Computed values

| Compound | Space group | Case | Theory | Remark | Result | experiment |
|---|---|---|---|---|---|---|
| CdZn5O6 | Pmm2, orthorhombic | - | r2SCAN-L | - | average volume per atom 12.7 Å³/atom | - |
| HgMnSeTe | P3m1, trigonal | - | DFT (LDA) | not the ground state; doubtful: it includes the strain energy of another functional's geometry | formation energy 0.07 eV/atom | - |
| Mg4AuTl | I422, tetragonal | - | DFT (r2SCAN) | - | average volume per atom 22.2 Å³/atom | - |
| NaRb4NBr2 | R-3m, rhombohedral | - | hybrid DFT (HSE06) | - | computed bandgap 0.00 eV | - |
| Ni2TaAl3 | Cmmm, orthorhombic | - | DFT-PBEsol | without LO-TO splitting | highest phonon wavenumber at q = 0 (without LO–TO splitting) 397 cm-1 | - |
| TaMoW2 | Fm-3m | on the lattice of TaNbW2 | HISS | - | N(E) within ~0.2 eV of E_F 0.309 states/eV per atom; Fermi-surface average of v_F 8.641 10⁵ m/s | - |
| Bi4AsPSe3S | Cm | - | DFT-PBEsol | - | average volume per atom 25.9 Å³/atom | - |
| Al5As4Sb | R3m | - | SevenNet-0 (machine-learned potential) | - | elastic constant C44 23.48 GPa; polycrystalline Poisson's ratio ν (Hill average) 0.307; Vickers hardness predicted by an empirical model 4.185 GPa; isotropic aggregate V_P 5.153 km s⁻¹; polycrystalline shear wave velocity 2.722 km s⁻¹; Debye temperature derived from elastic moduli 311.1 K | - |
| Ba4SbP | P4/mmm | - | DFT (r2SCAN) | - | average volume per atom 42.0 Å³/atom | - |
| ordered Sn0.5Ge0.5 | P3m1, trigonal | - | hybrid DFT (HSE06) | without LO-TO splitting | highest phonon wavenumber at q = 0 (without LO–TO splitting) 245 cm-1 | - |
| MgFeO2 | P4/mmm, tetragonal | - | DFT-PBEsol | without LO-TO splitting | highest phonon wavenumber at q = 0 (without LO–TO splitting) 450 cm-1 | - |
| SrGaInS4 | P4/nbm, tetragonal | - | hybrid DFT (HSE06) | - | computed smallest valence-to-conduction band gap at the same k-point 3.731 eV; hole effective mass m_h* harmonically averaged over directions 0.919 m0; G_Hill 19.45 GPa; E_Hill 48.89 GPa; elastic constant C11 51.49 GPa; elastic constant C12 20.18 GPa | - |
| strontium scandate (SrSc2O4) | Fd-3m, cubic | - | MACE-MPA-0 (machine-learned potential) | - | average volume per atom 14.4 Å³/atom | - |
| Ga2AlBAs4 | P-42m, tetragonal | - | DFT-PBEsol | doubtful | static ε_r 14.5 | - |
| B-type yttria | - | applied [100]–[010] shear of +1.12% | DFT (r2SCAN) | - | lowest zone-center optical phonon frequency (negative if imaginary) 92.00 cm-1; average electronic part of the relative permittivity 4.035; static refractive index n(0) averaged over directions 2.009 | unstrained Y2O3 (B, C2/m): refractive index = 1.97 (at 589 nm); unstrained Y2O3 (Ia-3): electronic permittivity = 3.64 |
| MnRuP4 | P2/m | - | vdW-DF-cx | - | magnetic moment per atom 0.17 μB per atom | - |
| BeCdZn2S4 | R3m, rhombohedral | -1.5% (0001) biaxial strain | DFT-PBEsol | - | lowest zone-center optical phonon frequency (negative if imaginary) 40.67 cm-1; average electronic part of the relative permittivity 6.073; static refractive index n(0) averaged over directions 2.464; extraordinary minus ordinary refractive index 0.085 | - |
| Mo4S3SeTe4 | P3m1, trigonal | (0001) biaxial strain, ε_∥ = +1.6%, ε_⊥ = 0 | r2SCAN+rVV10 | - | strain-induced change in total energy 6.926 meV per atom; mean in-plane stress σ_∥ (positive = tensile) 3.039 GPa | - |
| Ba2Zn3Si | P-6m2, hexagonal | - | DFT (r2SCAN) | - | density 4.981 g/cm³; average distance from each atom to its closest neighbor 2.844 Å; unit-cell parameter a 4.359 Å; c-axis length 10.11 Å; average Zn-site bond length (3 nearest neighbors) 2.517 Å | - |
| MgYCu2 | Fm-3m, cubic | - | TM | - | formation energy -0.12 eV/atom | - |
| BeZn3SeTe3 | Cm, monoclinic | - | DFT-PBEsol | - | formation energy -0.43 eV/atom | - |
| Ag3Pt5 | Amm2, orthorhombic | - | DFT-PBEsol | - | compression modulus 210 GPa | - |
| ScAu4Zn3 | P4/mmm, tetragonal | using the TiAu4Zn3 cell parameters | r2SCAN+SOC | - | N(E) within ~0.2 eV of E_F 0.316 states/eV per atom | - |
| Ba3SrSbBr5 | Imm2, orthorhombic | - | DFT-PBEsol | - | hole effective mass m_h* harmonically averaged over directions 0.597 m0; G_Hill 10.96 GPa; E_Hill 28.39 GPa; highest phonon frequency at q = 0 for the cell used in the calculation 140.2 cm-1; ΔH_mix relative to Sr4SbBr5 (C2/m) and Ba4SbBr5 (C2/m) -10.65 meV per atom; polycrystalline Poisson's ratio ν (Hill average) 0.295 | - |